Within r2SCAN+rVV10, ZrSnSe4 (P2/m) (remark: doubtful: it includes the strain energy of another functional's geometry) is found to have a formation energy from the elements of -0.95 eV atom⁻¹.
Within DFT-PBE, V11MnB6C2 (P2/m) is found to have a formation energy from the elements of -0.65 eV atom⁻¹.